DFT results

Formula  Space group  Functional  Cell volume per atom [Å3/atom]
Hf2PbC (hafnium lead carbide)  P63/mmc  DFT (PBEsol)  17.6
Fe2CoPt  I-4m2  DFT (PBEsol)  12.2
ordered In0.25Ga0.75Se  Pm-3m  HISS  21.5
W4Mo3  R3m  PET-OMat-S (machine-learned potential)  16.0
Sr2CaPdAl3Ge2  Amm2  MACE-MPA-0 (machine-learned potential)  22.7
MgCdS2  Cm  hybrid DFT (HSE06)  24.1
Cu4Ni2InSn  Imma  PET-OMat-S (machine-learned potential)  13.8
CsRbTe3  Cmc21  hybrid DFT (HSE06)  45.0
PbSn2SSe2  Fmmm  DFT (PBEsol)  26.2
K2RbAuBr2  Imm2  DFT (r2SCAN)  38.3
Pd3AsSe  C2/m  PET-OMAD-S (machine-learned potential)  17.5
ZrMnCu4  F-43m  DFT (PBEsol)  13.4